Formula & Symmetry & Case & Functional & Nuclear quadrupole coupling constant (NQCC) of gallium-69 [MHz] & N↑ − N↓ in the atom's Voronoi cell [electrons] \\
\hline
beta-gallia & C2/m, #12 & Mo$_{\mathrm{Ga}}$ center, charge +1, spin 1, on the Ga site with 6 O at a mean 2.00 Å, about C1 symmetry, nucleus: Ga with 6 O at 1.92 to 2.13 Å, 3.16 Å from the atom with the most spin & r²SCAN on HSE06 geometries & 11.7 & 0.008 \\
wurtzite gallium(III) nitride & P6$_{3}$mc, #186 & Zn$_{\mathrm{Ga}}$-Fe$_{\mathrm{Ga}}$, charge -1, spin 5/2, about Cs symmetry, nucleus: Ga with 4 N at 1.91 to 1.96 Å, 3.16 Å from the atom with the most spin, mean of 2 alike & DD-PBE0 on HSE06 geometries & -9.73 & 0.014 \\